DFT results

hexagonal ZnKSb [#187], gap: HSE06, wavelength: 589, thickness: 500 / an independent-particle absorption spectrum with spin-orbit coupling (PBE, with HSE06's shift) / computed height of the onset of absorption above the band gap with spin-orbit coupling 0.19 eV / spread of the onset of absorption between polarisations with spin-orbit coupling 1.54 eV / absorption coefficient at 589 nm with spin-orbit coupling 14.61 per μm / limiting solar efficiency of a film 500 nm thick with spin-orbit coupling 26.3 % / refractive index at 589 nm with spin-orbit coupling 3.28 / birefringence at 589 nm with spin-orbit coupling 1.275